Computed values

| crystal | symmetry | case | functional | remark | result |
|---|---|---|---|---|---|
| shorted capacitor of tetragonal (P42/nmc) Hf0.5Zr0.5O2 (100) between O-ended IrO2(100) electrodes | - | 8 cation planes thick, ordered alloy, clamped to the polar phase's lattice, pseudocubic indices, fourfold axis in the plane along the polar phase's long axis, rutile IrO2 strained to fit the film, abrupt single-domain model | RPBE on r²SCAN+rVV10 geometries | not checked against measurements; an electrode reconstructed; the reference film became distorted at an interface | total energy referenced to the corresponding polar-phase capacitor -5 meV per formula unit; energy relative to the polar capacitor attributable to the two interfaces plus the field -0.67 J/m^2 |
| gas-phase ligand exchange Rh(hfac)(CO)2 + SiH3N(CH3)2 → Rh(N(CH3)2)(CO)2 + SiH3OC(CF3)(CHC(CF3)(O)) | - | hfac: hexafluoroacetylacetonate | ωB97X-D3(BJ) | - | new Rh–N bond length in the first product 1.91 Å; Rh-N Mayer BO (bond formed, product 1) 0.80; Hirshfeld atomic charge of rhodium in product 1 0.22 e; r(Si–O) for the bond formed in the second product 1.69 Å; Mayer bond order of the second product's new silicon–oxygen bond 0.99; Si Hirshfeld charge (product 2) 0.40 e |
| O vacancy next to 2 substitutional N on 2 neighboring O sites, near the interface of amorphous HfO2 on amorphous In3GaZn2O8 | - | 0.5 Å into the a-In3GaZn2O8 from interface 1 | HISS | one site in one model; one charge is only metastable; the glass itself may hold the carrier; involves a charge at which two N have bonded as N2 or its anion; the defect moves or rebonds away from this site; a nearby site is lower; a lower state of another sort isn't counted; the same calculation in HSE06 missed its lab check | trap energy ET − EV for the +5/+4 transition, with respect to the a-In3GaZn2O8 valence band 3.80 eV |
| Ta4N5 | I4/m | V on Ta's site, rich limits set by the pure elements or spontaneous vacancies, ignoring other compounds | optB86b-vdW on r²SCAN geometries | not checked against measurements | solution energy of V under Ta-rich conditions, relative to bulk V 0.32 eV; solution energy of V under N-rich conditions, relative to bulk V -2.24 eV |
| O dangling bond (backed by three Hf) with added H near the interface of amorphous HfO2 on monolayer WS2 | - | 1.5 Å into the a-HfO2 from interface 2 | HISS | one site in one model; the defect moves or rebonds away from this site; a lower structure may be missing; not checked against measurements | passivation energy relative to a free H atom (positive for binding), EF at the valence-band edge of monolayer WS2 4.64 eV |
| monoclinic (P21/c) Hf0.5Zr0.5O2 with Al on 3.12% of the cation sites and H on 1.56% of the anion sites | - | stress-free, one quasi-random Zr16Hf15AlO63H cell | HSE06 on r²SCAN+rVV10 geometries | not checked against measurements | energy difference from the polar Pca2_1 phase, E − E(Pca2_1) -64.3 meV per formula unit |
| zincite (ZnO) | - | phosphorus substituting for oxygen (P_O), N↑ − N↓ equivalent to 1 μB at q = +2 and 0 μB at q = +1 | DFT-r2SCAN | one charge is never the lowest (negative U); the spin is unsure; such values missed their lab check | ΔE_rel at q = +2, initial geometry q = +1 0.69 eV; Huang–Rhys factor for lattice relaxation after the charge-state change +1 → +2, evaluated in charge state +2 39; ħΩ (charge +2, +2/+1 configuration coordinate) 13 meV; ΔE_rel at q = +1, initial geometry q = +2 0.73 eV; Huang–Rhys factor for lattice relaxation after the charge-state change +2 → +1, evaluated in charge state +1 40; ħΩ (charge +1, +2/+1 configuration coordinate) 14 meV |
| Ti2AlC | #194 | MAX phase, uniaxial tension along [10-10], all other stress components relaxed | DFT-r2SCAN | past the first instability in r2SCAN | stiffness of the softest long-wavelength acoustic mode at a tensile strain of 15% 43.9 GPa; stiffness of the softest long-wavelength acoustic mode at a tensile strain of 17.5% 22.2 GPa |